DFT results

TiVGeSi3 (space group No. 5) | PBE | density of states N(E) averaged over approximately E_F ± 0.2 eV 0.352 states/eV per atom
Y2PdInSn4 (space group No. 123) | PBE | density of states N(E) averaged over approximately E_F ± 0.2 eV 0.500 states/eV per atom
LiIn3 (space group Pm-3m) | LDA (remark: doubtful) | density of states N(E) averaged over approximately E_F ± 0.2 eV 0.425 states/eV per atom | average Fermi velocity 10.89 10⁵ m/s
RuNbN2 (space group P4/mmm), at 3 GPa | PBEsol | density of states N(E) averaged over approximately E_F ± 0.2 eV 0.542 states/eV per atom | average Fermi velocity 3.994 10⁵ m/s
NbSiC2 (space group R3m), +2.25% shear strain between [1-100] and [11-20] | PBE | density of states N(E) averaged over approximately E_F ± 0.2 eV 0.467 states/eV per atom | average Fermi velocity 3.315 10⁵ m/s | strain energy 2.475 meV per atom | shear stress 2.815 GPa
AuCu4In3 (space group No. 187), fixed AuPd4In3 cell | PBEsol | density of states N(E) averaged over approximately E_F ± 0.2 eV 0.357 states/eV per atom
Ca2Pb3SnSb2 (space group No. 115), +2.25% shear deformation between [110] and [001] | PBE | density of states N(E) averaged over approximately E_F ± 0.2 eV 0.565 states/eV per atom | strain energy 0.393 meV per atom | shear stress 0.259 GPa
SnMoS4 (space group No. 8), -0.8% uniaxial deformation along [010] | LDA | density of states N(E) averaged over approximately E_F ± 0.2 eV 0.330 states/eV per atom | strain energy 0.531 meV per atom | tension-positive uniaxial stress -1.117 GPa
AgF (space group No. 139) | r2SCAN+D3(BJ) | density of states N(E) averaged over approximately E_F ± 0.2 eV 0.242 states/eV per atom | average Fermi velocity 2.049 10⁵ m/s
Zr2Ta3C5 (space group No. 12), +2.25% biaxial (001) strain at constant perpendicular cell length | PBEsol | density of states N(E) averaged over approximately E_F ± 0.2 eV 0.304 states/eV per atom | strain energy 25.37 meV per atom | average in-plane stress (tensile positive) 14.89 GPa
SnPtSe4 (space group No. 10) | optB88-vdW (remark: doubtful) | density of states N(E) averaged over approximately E_F ± 0.2 eV 0.079 states/eV per atom
VWN (space group P4/nmm), on the lattice of ZrWN | r²SCAN | density of states N(E) averaged over approximately E_F ± 0.2 eV 0.393 states/eV per atom
Ti4Si3Ge (space group No. 10), -0.75% uniaxial deformation along [100] | LDA | density of states N(E) averaged over approximately E_F ± 0.2 eV 0.533 states/eV per atom
W3Co3GeSi2 (space group No. 189) | rVV10 | density of states N(E) averaged over approximately E_F ± 0.2 eV 0.974 states/eV per atom
Ca6AuIn (space group No. 12) | WC | density of states N(E) averaged over approximately E_F ± 0.2 eV 1.010 states/eV per atom
fluorite-type LuH2 (space group No. 225), (110) in-plane biaxial strain of -0.75% | r2SCAN+D3(BJ) | density of states N(E) averaged over approximately E_F ± 0.2 eV 0.179 states/eV per atom | average Fermi velocity 7.722 10⁵ m/s | strain energy 1.076 meV per atom | average in-plane stress (tensile positive) -1.681 GPa
Mg2Sb (space group No. 225) | PBEsol | density of states N(E) averaged over approximately E_F ± 0.2 eV 0.664 states/eV per atom | average Fermi velocity 7.729 10⁵ m/s | intraband plasma frequency ω_p (isotropic average) 6.435 eV | (ρλ)_avg over directions 9.396 10⁻¹⁶ Ω m²
Li2Be2CTe (space group No. 99), P = 10 GPa | PBEsol+D3 | density of states N(E) averaged over approximately E_F ± 0.2 eV 0.149 states/eV per atom
LaTiSi2 (space group Pmn21), +1% biaxial strain in the (001) plane | PBEsol | density of states N(E) averaged over approximately E_F ± 0.2 eV 0.669 states/eV per atom | strain energy 2.723 meV per atom | average in-plane stress (tensile positive) 2.140 GPa
ZrTaSi (space group No. 46) | optB88-vdW | density of states N(E) averaged over approximately E_F ± 0.2 eV 0.556 states/eV per atom
V3MoO6 (space group No. 146), fixed Nb3MoO6 cell | r2SCAN+rVV10 (remark: doubtful) | density of states N(E) averaged over approximately E_F ± 0.2 eV 0.475 states/eV per atom | spin polarization near E_F 72.19 % | largest on-site spin moment 1.877 Bohr magnetons
HfTi3Si4 (space group No. 6) | MS2 | density of states N(E) averaged over approximately E_F ± 0.2 eV 0.269 states/eV per atom
perovskite-type YRh3B, (110) in-plane biaxial strain of +3% | r²SCAN | density of states N(E) averaged over approximately E_F ± 0.2 eV 0.698 states/eV per atom | strain energy 25.52 meV per atom | average in-plane stress (tensile positive) 9.031 GPa
BaNi2GeAs (space group No. 12), +1% uniaxial deformation along [010] | PBEsol | density of states N(E) averaged over approximately E_F ± 0.2 eV 0.649 states/eV per atom | strain energy 0.662 meV per atom | tension-positive uniaxial stress 1.151 GPa
simple cubic Bi (space group No. 221) | r2SCAN+D3(BJ) | density of states N(E) averaged over approximately E_F ± 0.2 eV 0.539 states/eV per atom
Ag4VO4 (space group No. 82) | r²SCAN (remark: doubtful) | density of states N(E) averaged over approximately E_F ± 0.2 eV 0.155 states/eV per atom
HfTiSi4 (space group No. 38), -1% uniaxial deformation along [001] | PBE | density of states N(E) averaged over approximately E_F ± 0.2 eV 0.226 states/eV per atom
L12 ZrIr3, (001) in-plane biaxial strain of -0.5% | LDA | density of states N(E) averaged over approximately E_F ± 0.2 eV 0.712 states/eV per atom | average Fermi velocity 5.041 10⁵ m/s
Cs2CuScBr6 (space group P4/mmm) | PBEsol | density of states N(E) averaged over approximately E_F ± 0.2 eV 0.127 states/eV per atom
TiWN (space group No. 8), -2.25% biaxial (001) strain at constant perpendicular cell length | r²SCAN | density of states N(E) averaged over approximately E_F ± 0.2 eV 0.318 states/eV per atom | strain energy 27.17 meV per atom | average in-plane stress (tensile positive) -16.60 GPa
CoSe (space group P63/mmc) | WC | density of states N(E) averaged over approximately E_F ± 0.2 eV 0.927 states/eV per atom | average Fermi velocity 3.239 10⁵ m/s
Cd2Sn2STe3 (space group Pmmm) | PBEsol | density of states N(E) averaged over approximately E_F ± 0.2 eV 0.221 states/eV per atom